DFT results

Crystal  Case  Method  Remark  Energy required for desorption of the etch product [eV]
GaF3(01-12), fivefold site  reaction Ga(OCH3)* + 2 F* → Ga vacancy + GaF2(OCH3)(g) at a top Ga atom (originally bonded to 5 F), A = 2.01 nm² per surface cell  rev-vdW-DF2//r2SCAN+rVV10  not checked against measurements  4.18
m-ZrO2(-111) fluorinated to 18.0 F per nm²  reaction Zr(HCOO)3* + F* → Zr vacancy + ZrF(HCOO)3(g) at a top Zr atom (originally bonded to already come out onto the surface, 6.4 Å from its site, and has 6 F), on a reconstructed surface, cell area 1.33 nm²  HSE06-D3(BJ)//r2SCAN+rVV10  not checked against measurements; includes a rearrangement of the surface; the surface has many rebuilt forms, and lower ones may exist; the surface is metastable, as it has a lower form  3.71
MgCl2(10-14) surface  reaction Mg(py)* + 2 Cl* → Mg vacancy + MgCl2(py)(g) (py = pyridine) at a top Mg atom (originally bonded to 5 Cl), A = 1.56 nm² per surface cell  r2SCAN+rVV10  not checked against measurements  3.12
F-terminated wurtzite ZnO(10-10) with 11.9 F/nm²  reaction Zn(CH3CN)* + 2 F* → Zn vacancy + ZnF2(CH3CN)(g) at a top Zn atom (originally bonded to 4 F and 1 O), A = 1.34 nm² per surface cell  RPBE//r2SCAN+rVV10  not checked against measurements; the surface is metastable, as it has a lower form  1.09
(11-20) facet of α-AlF3  reaction Al(hfac)* + 2 F* → Al vacancy + AlF2(hfac)(g) at a top Al atom (originally bonded to 5 F), A = 1.39 nm² per surface cell  RPBE//r2SCAN+rVV10  not checked against measurements  1.62
fluorinated α-Al2O3(0001), with 15.3 F per nm²  reaction Al(dmae)* + 2 F* → Al vacancy + AlF2(dmae)(g) (dmae = 2-dimethylaminoethoxide) at a top Al atom (originally bonded to 3 O and 3 F), 1.37 nm² cell  ωB97M-V//r2SCAN+rVV10  not checked against measurements  3.83
a-HfO2 with 6.7 F/nm²  reaction Hf(TMEDA)* + 4 F* → Hf vacancy + HfF4(TMEDA)(g) (TMEDA = tetramethylethylenediamine) at a top Hf atom (originally bonded to 5 F and 1 O), A = 1.19 nm² per surface cell  HSE06-D3(BJ)//r2SCAN+rVV10  not checked against measurements; a state may be metastable; one patch of a glass that a learned potential made; the surface is metastable, as it has a lower form  4.12
clean (010) facet of β-Ga2O3  reaction Ga(acnac)3* + 3 H* (on O) → Ga vacancy holding 3 H + Ga(acnac)3(g) (acnac = 4-iminopent-2-en-2-olate) at a top Ga atom (originally bonded to 3 O), A = 1.37 nm² per surface cell  HSE06-D3(BJ)//r2SCAN+rVV10  not checked against measurements; a state may be metastable; crowded by its periodic images; the surface is metastable, as it has a lower form  3.53
ZnF2(110)  reaction Zn(acac)* + F* → Zn vacancy + ZnF(acac)(g) at a top Zn atom (originally bonded to 5 F), 1.65 nm² cell  r2SCAN+rVV10  not checked against measurements  3.93
(111)-oriented bixbyite In2O3 with a clean surface  reaction InCl3(CH3CN)* + 3 H* (on O) → In vacancy holding 3 H + InCl3(CH3CN)(g) at a top In atom (originally bonded to 5 O), A = 1.78 nm² per surface cell  ωB97M-V//r2SCAN+rVV10  not checked against measurements; a state may be metastable; the last uptake includes an O atom's return to its site  2.93
ZrF4(100) in the β phase  reaction ZrCl4* → Zr vacancy + ZrCl4(g) at a top Zr atom (originally bonded to 6 F), A = 1.54 nm² per surface cell  RPBE//r2SCAN+rVV10  not checked against measurements; a state may be metastable  -1.08
fluorinated rutile SnO2(110), with 9.3 F per nm²  reaction SnCl3* + F* → Sn vacancy + SnFCl3(g) at a top Sn atom (originally bonded to 5 O and 1 F), 1.29 nm² cell  RPBE//r2SCAN+rVV10  not checked against measurements; a state may be metastable; sensitive to the slab's thickness  0.42
NiCl2(10-14) surface  reaction Ni(CO)* + 2 Cl* → Ni vacancy + NiCl2(CO)(g) at a top Ni atom (originally bonded to 5 Cl), A = 1.44 nm² per surface cell  rev-vdW-DF2//r2SCAN+rVV10  not checked against measurements; another spin state is close in energy  2.67
AgCl(100)  reaction Ag* + Cl* → Ag vacancy + AgCl(g) at a top Ag atom (originally bonded to 4 Cl), 1.81 nm² cell  ωB97M-V//r2SCAN+rVV10  not checked against measurements; the whole slab distorted, so it may not be the real surface  3.15
ZrF4(100) in the β phase  reaction Zr(dmae)* + 3 F* → Zr vacancy + ZrF3(dmae)(g) (dmae = 2-dimethylaminoethoxide) at a top Zr atom (originally bonded to 6 F), A = 1.54 nm² per surface cell  rev-vdW-DF2//r2SCAN+rVV10  not checked against measurements  3.31
HfF4(100) surface  reaction Hf(NH3)* + 4 F* → Hf vacancy + HfF4(NH3)(g) at a top Hf atom (originally bonded to 6 F), A = 1.52 nm² per surface cell  HSE06-D3(BJ)//r2SCAN+rVV10  not checked against measurements  3.81
amorphous AlOF  reaction Al(TMEDA)* + 3 F* → Al vacancy + AlF3(TMEDA)(g) (TMEDA = tetramethylethylenediamine) at a top Al atom (originally bonded to 4 F and 2 O), in a rebuilt form of the surface, 1.39 nm² cell  RPBE//r2SCAN+rVV10  not checked against measurements; a state may be metastable; one site of one small amorphous model  1.15
LaF3(0001) surface  reaction La(Me2amd)2* + F* → La vacancy + LaF(Me2amd)2(g) (Me2amd = N,N'-dimethylacetamidinate) at a top La atom (originally bonded to 9 F), A = 1.33 nm² per surface cell  r2SCAN+rVV10  not checked against measurements; a state may be metastable  5.58
LaCl3(10-10)  reaction LaI* + 2 Cl* → La vacancy + LaCl2I(g) at a top La atom (originally bonded to 8 Cl), 1.96 nm² cell  HSE06-D3(BJ)//r2SCAN+rVV10  not checked against measurements  5.27
ScF3(100), fivefold site  reaction Sc(py)2* + 3 F* → Sc vacancy + ScF3(py)2(g) (py = pyridine) at a top Sc atom (originally bonded to 5 F), A = 1.62 nm² per surface cell  HSE06-D3(BJ)//r2SCAN+rVV10  not checked against measurements; a state may be metastable; the vacancy's form may be peculiar to r2SCAN+rVV10  5.23
InF3(01-12)  reaction InBr2* + F* → In vacancy + InFBr2(g) at a top In atom (originally bonded to 6 F), 1.17 nm² cell  ωB97M-V//r2SCAN+rVV10  not checked against measurements; a state may be metastable  3.72
Rh(111) carrying one adatom  reaction Rh(HCOO)* → Rh(HCOO)(g) at the added Rh atom (originally bonded to 3 Rh), A = 1.55 nm² per surface cell  RPBE//r2SCAN+rVV10  not checked against measurements; its electronic state is in doubt; r2SCAN+rVV10's magnetism here may be an artefact  3.31